{"formula": "LuSn2", "sg": "No. 63", "case": "r²SCAN meta-GGA geometry, axes labelled b, a, c from longest to shortest", "xc": "r²SCAN+SOC", "product ρλ of resistivity and mean free path (constant mean free path, along a) [×10⁻¹⁶ Ω m²]": 16.3, "product ρλ of resistivity and mean free path (constant mean free path, along b) [×10⁻¹⁶ Ω m²]": 19.3, "product ρλ of resistivity and mean free path (constant mean free path, along c) [×10⁻¹⁶ Ω m²]": 11.9, "product ρλ of resistivity and mean free path (constant mean free path, from the conductivity's mean over directions) [×10⁻¹⁶ Ω m²]": 15.2}
{"formula": "Ba3CrN3", "sg": "No. 176", "case": "at the r2SCAN equilibrium geometry", "xc": "DFT-PBEsol", "remark": "the structure isn't fully relaxed", "product ρλ of resistivity and mean free path (constant mean free path, along a) [×10⁻¹⁶ Ω m²]": 1190, "product ρλ of resistivity and mean free path (constant mean free path, along c) [×10⁻¹⁶ Ω m²]": 40.1, "product ρλ of resistivity and mean free path (constant mean free path, from the conductivity's mean over directions) [×10⁻¹⁶ Ω m²]": 113}
{"formula": "Be12W", "sg": "No. 139", "case": "at the r2SCAN equilibrium geometry", "xc": "LAK", "product ρλ of resistivity and mean free path (constant mean free path, along a) [×10⁻¹⁶ Ω m²]": 29.9, "product ρλ of resistivity and mean free path (constant mean free path, along c) [×10⁻¹⁶ Ω m²]": 17.6, "product ρλ of resistivity and mean free path (constant mean free path, from the conductivity's mean over directions) [×10⁻¹⁶ Ω m²]": 24.2}
{"formula": "BaSn", "sg": "No. 63", "case": "r²SCAN meta-GGA geometry, axes labelled b, a, c from longest to shortest", "xc": "LAK", "product ρλ of resistivity and mean free path (constant mean free path, along a) [×10⁻¹⁶ Ω m²]": 103, "product ρλ of resistivity and mean free path (constant mean free path, along b) [×10⁻¹⁶ Ω m²]": 293, "product ρλ of resistivity and mean free path (constant mean free path, along c) [×10⁻¹⁶ Ω m²]": 64.0, "product ρλ of resistivity and mean free path (constant mean free path, from the conductivity's mean over directions) [×10⁻¹⁶ Ω m²]": 104}
{"formula": "Cu2MgY2", "sg": "No. 127", "case": "at the r2SCAN equilibrium geometry", "xc": "r²SCAN+SOC", "product ρλ of resistivity and mean free path (constant mean free path, along a) [×10⁻¹⁶ Ω m²]": 12.4, "product ρλ of resistivity and mean free path (constant mean free path, along c) [×10⁻¹⁶ Ω m²]": 11.1, "product ρλ of resistivity and mean free path (constant mean free path, from the conductivity's mean over directions) [×10⁻¹⁶ Ω m²]": 11.9}
{"formula": "Bi4I", "sg": "C2/m", "case": "r2SCAN structure, axes b < c < a", "xc": "r²SCAN+SOC", "remark": "without dispersion, so weakly bound layers or chains may lie too far apart", "product ρλ of resistivity and mean free path (constant mean free path, from the conductivity's mean over directions) [×10⁻¹⁶ Ω m²]": 58.6}
{"formula": "InLi2Mg", "sg": "No. 225", "case": "at the r2SCAN equilibrium geometry", "xc": "DFT (r2SCAN)", "product ρλ of resistivity and mean free path (constant mean free path) [×10⁻¹⁶ Ω m²]": 11.7}
{"formula": "SnP", "sg": "I4mm", "xc": "r²SCAN+SOC", "remark": "not checked against measurements", "product ρλ of resistivity and mean free path (constant mean free path, along a) [×10⁻¹⁶ Ω m²]": 8.98, "product ρλ of resistivity and mean free path (constant mean free path, along c) [×10⁻¹⁶ Ω m²]": 70.4, "product ρλ of resistivity and mean free path (constant mean free path, averaged over directions) [×10⁻¹⁶ Ω m²]": 12.7}
{"formula": "In2NSr4", "sg": "No. 141", "case": "at the r2SCAN equilibrium geometry", "xc": "DFT-PBEsol", "product ρλ of resistivity and mean free path (constant mean free path, along a) [×10⁻¹⁶ Ω m²]": 28.5, "product ρλ of resistivity and mean free path (constant mean free path, along c) [×10⁻¹⁶ Ω m²]": 177, "product ρλ of resistivity and mean free path (constant mean free path, from the conductivity's mean over directions) [×10⁻¹⁶ Ω m²]": 39.6}
{"formula": "AuInLa", "sg": "No. 189", "case": "at the r2SCAN equilibrium geometry", "xc": "r²SCAN+SOC", "product ρλ of resistivity and mean free path (constant mean free path, along a) [×10⁻¹⁶ Ω m²]": 47.0, "product ρλ of resistivity and mean free path (constant mean free path, along c) [×10⁻¹⁶ Ω m²]": 16.3, "product ρλ of resistivity and mean free path (constant mean free path, from the conductivity's mean over directions) [×10⁻¹⁶ Ω m²]": 28.9}
{"formula": "CrB-type AlHf", "xc": "r²SCAN+SOC", "remark": "not checked against measurements", "product ρλ of resistivity and mean free path (constant mean free path, along a) [×10⁻¹⁶ Ω m²]": 7.09, "product ρλ of resistivity and mean free path (constant mean free path, along b) [×10⁻¹⁶ Ω m²]": 21.6, "product ρλ of resistivity and mean free path (constant mean free path, along c) [×10⁻¹⁶ Ω m²]": 20.7, "product ρλ of resistivity and mean free path (constant mean free path, averaged over directions) [×10⁻¹⁶ Ω m²]": 12.7}
{"formula": "face-centered cubic metallic rhodium", "case": "at the r2SCAN equilibrium geometry", "xc": "r²SCAN+SOC", "product ρλ of resistivity and mean free path (constant mean free path) [×10⁻¹⁶ Ω m²]": 3.31}
{"formula": "Ca5Ge3", "sg": "No. 140", "case": "at the r2SCAN equilibrium geometry", "xc": "DFT (r2SCAN)", "remark": "the structure isn't fully relaxed; its Fermi surface is small, so slight doping could change this greatly", "product ρλ of resistivity and mean free path (constant mean free path, along a) [×10⁻¹⁶ Ω m²]": 187, "product ρλ of resistivity and mean free path (constant mean free path, along c) [×10⁻¹⁶ Ω m²]": 157, "product ρλ of resistivity and mean free path (constant mean free path, from the conductivity's mean over directions) [×10⁻¹⁶ Ω m²]": 176}
{"formula": "ThCr2Si2-type Co2Si2Sr", "case": "at the r2SCAN equilibrium geometry", "xc": "r²SCAN+SOC", "product ρλ of resistivity and mean free path (constant mean free path, along a) [×10⁻¹⁶ Ω m²]": 21.2, "product ρλ of resistivity and mean free path (constant mean free path, along c) [×10⁻¹⁶ Ω m²]": 17.4, "product ρλ of resistivity and mean free path (constant mean free path, from the conductivity's mean over directions) [×10⁻¹⁶ Ω m²]": 19.8}
{"formula": "CsCl-type BePd", "xc": "DFT (r2SCAN)", "remark": "not checked against measurements; the lattice has imaginary phonons at 295 K in one or more functionals", "product ρλ of resistivity and mean free path (constant mean free path) [×10⁻¹⁶ Ω m²]": 7.97}
{"formula": "Al5Ba5Pb", "sg": "No. 187", "case": "at the r2SCAN equilibrium geometry", "xc": "LAK", "product ρλ of resistivity and mean free path (constant mean free path, along a) [×10⁻¹⁶ Ω m²]": 45.3, "product ρλ of resistivity and mean free path (constant mean free path, along c) [×10⁻¹⁶ Ω m²]": 56.0, "product ρλ of resistivity and mean free path (constant mean free path, from the conductivity's mean over directions) [×10⁻¹⁶ Ω m²]": 48.4}
{"formula": "BaSb2", "sg": "No. 11", "case": "r2SCAN cell and atomic positions, with c > a > b", "xc": "LAK", "remark": "without dispersion, so weakly bound layers or chains may lie too far apart; its Fermi surface is small, so slight doping could change this greatly", "product ρλ of resistivity and mean free path (constant mean free path, from the conductivity's mean over directions) [×10⁻¹⁶ Ω m²]": 550}
{"formula": "NbRuP", "sg": "Pnma", "case": "r2SCAN structure, axes b < a < c", "xc": "DFT (r2SCAN)", "product ρλ of resistivity and mean free path (constant mean free path, along a) [×10⁻¹⁶ Ω m²]": 37.3, "product ρλ of resistivity and mean free path (constant mean free path, along b) [×10⁻¹⁶ Ω m²]": 32.2, "product ρλ of resistivity and mean free path (constant mean free path, along c) [×10⁻¹⁶ Ω m²]": 64.7, "product ρλ of resistivity and mean free path (constant mean free path, from the conductivity's mean over directions) [×10⁻¹⁶ Ω m²]": 40.9}
{"formula": "Cu2HfP2", "sg": "No. 164", "case": "at the r2SCAN equilibrium geometry", "xc": "DFT-PBEsol", "product ρλ of resistivity and mean free path (constant mean free path, along a) [×10⁻¹⁶ Ω m²]": 43.3, "product ρλ of resistivity and mean free path (constant mean free path, along c) [×10⁻¹⁶ Ω m²]": 30.9, "product ρλ of resistivity and mean free path (constant mean free path, from the conductivity's mean over directions) [×10⁻¹⁶ Ω m²]": 38.2}
{"formula": "Heusler AlHfPd2", "xc": "DFT (r2SCAN)", "remark": "not checked against measurements; the lattice has imaginary phonons at 295 K in one or more functionals", "product ρλ of resistivity and mean free path (constant mean free path) [×10⁻¹⁶ Ω m²]": 11.1}
{"formula": "YNiGe", "sg": "Pnma", "case": "r2SCAN structure, axes b < a < c", "xc": "DFT (r2SCAN)", "product ρλ of resistivity and mean free path (constant mean free path, along a) [×10⁻¹⁶ Ω m²]": 19.9, "product ρλ of resistivity and mean free path (constant mean free path, along b) [×10⁻¹⁶ Ω m²]": 11.0, "product ρλ of resistivity and mean free path (constant mean free path, along c) [×10⁻¹⁶ Ω m²]": 22.0, "product ρλ of resistivity and mean free path (constant mean free path, from the conductivity's mean over directions) [×10⁻¹⁶ Ω m²]": 16.1}
{"formula": "LiRh2Ge", "sg": "Fm-3m", "case": "r2SCAN structure", "xc": "DFT-PBEsol", "product ρλ of resistivity and mean free path (constant mean free path) [×10⁻¹⁶ Ω m²]": 11.0}
{"formula": "GeIrSc", "sg": "No. 62", "case": "r2SCAN cell and atomic positions, with c > a > b", "xc": "DFT (r2SCAN)", "product ρλ of resistivity and mean free path (constant mean free path, along a) [×10⁻¹⁶ Ω m²]": 62.7, "product ρλ of resistivity and mean free path (constant mean free path, along b) [×10⁻¹⁶ Ω m²]": 40.9, "product ρλ of resistivity and mean free path (constant mean free path, along c) [×10⁻¹⁶ Ω m²]": 41.2, "product ρλ of resistivity and mean free path (constant mean free path, from the conductivity's mean over directions) [×10⁻¹⁶ Ω m²]": 46.4}
{"formula": "A15 InNb3", "case": "at the r2SCAN equilibrium geometry", "xc": "r²SCAN+SOC", "remark": "the lattice has imaginary phonons at 295 K in one or more functionals", "product ρλ of resistivity and mean free path (constant mean free path) [×10⁻¹⁶ Ω m²]": 8.78}